First-principles data

At the vdW-DF-cx level, In2MgP2 in R-3m shows a calculated energy gap of 0.00 eV.
According to DFT (PBEsol), Al6GaP3As4 in C2/m has a calculated energy gap of 0.00 eV.